Simulation summary

DFT (r2SCAN) predicts that Si₅C₃Ge₂ (No. 44) (+3% equibiaxial strain in (001), other strain components zero) has a density of states within about 0.2 eV of the Fermi level of 0.076 states/eV per atom and a mean in-plane stress, positive in tension of 8.087 GPa. DFT-PBE gives LiMgPt4 (P-6) a density of states within about 0.2 eV of the Fermi level of 0.488 states/eV per atom. DFT-PBEsol predicts that TaWMoC₃ (No. 156) has a density of states within about 0.2 eV of the Fermi level of 0.423 states/eV per atom. WC gives LuYNi4Si4 (C2/m) (+0.75% biaxial strain in the (001) plane) a density of states within about 0.2 eV of the Fermi level of 0.617 states/eV per atom. r²SCAN+rVV10 gives C11b Ti₂Pd a density of states within about 0.2 eV of the Fermi level of 0.574 states/eV per atom and a mean Fermi velocity of 4.490 10⁵ m/s. rev-vdW-DF2 gives MnNbCl₆ (No. 162) (remark: doubtful) a density of states within about 0.2 eV of the Fermi level of 0.255 states/eV per atom and a spin polarisation near the Fermi level of -91.48 %. optB86b-vdW predicts that ThPt₅ (No. 191) (in the unit cell of ThCo₅) (remark: doubtful) has a density of states within about 0.2 eV of the Fermi level of 0.492 states/eV per atom. WC gives MgAl (No. 166) a density of states within about 0.2 eV of the Fermi level of 0.415 states/eV per atom and a mean Fermi velocity of 11.80 10⁵ m/s. DFT (LDA) gives AlBC (No. 187) a density of states within about 0.2 eV of the Fermi level of 0.186 states/eV per atom and a mean Fermi velocity of 10.00 10⁵ m/s. DFT-PBEsol predicts that B2 HfCo (remark: doubtful) has a density of states within about 0.2 eV of the Fermi level of 0.979 states/eV per atom and a spin polarisation near the Fermi level of -9.05 %. PBE+D3(BJ) gives NbWS₂Se₂ (No. 187) a density of states within about 0.2 eV of the Fermi level of 0.473 states/eV per atom. r²SCAN+rVV10 gives Cu3Au-type MnPt₃ a density of states within about 0.2 eV of the Fermi level of 0.695 states/eV per atom, a mean Fermi velocity of 4.634 10⁵ m/s, a spin polarisation near the Fermi level of 22.21 % and a largest spin moment on one atom of 4.025 μB. Measurements on it find an ordered moment of 3.6 μB (for Mn). DFT (r2SCAN) predicts that In₂GaNAs₂ (No. 44) has a density of states within about 0.2 eV of the Fermi level of 0.081 states/eV per atom. DFT-PBE predicts that BaNi₂As₂ (No. 139) (at a pressure of 20 GPa) has a density of states within about 0.2 eV of the Fermi level of 0.546 states/eV per atom. DFT-PBE gives α-ThSi2-type LaSi2 (I41/amd) (+6.75% shear strain between [110] and [001]) a density of states within about 0.2 eV of the Fermi level of 0.495 states/eV per atom, an energy relative to the unstrained cell of 13.01 meV/atom and a shear stress of 2.833 GPa. DFT (LDA) gives CoAg (No. 156) a density of states within about 0.2 eV of the Fermi level of 0.628 states/eV per atom, a mean Fermi velocity of 4.437 10⁵ m/s, a spin polarisation near the Fermi level of -48.98 % and a largest spin moment on one atom of 1.635 μB.